- Rh2Sr3Sb3 (space group Cmcm), (010) facet: r2SCAN+rVV10 WF 2.41 eV
- MoYN3 (space group C2/c), (010) facet: r²SCAN (remark: about 0.4 eV less on a face of like energy) EA (semi-local DFT) 3.87 eV, ionisation potential from a semi-local functional 6.23 eV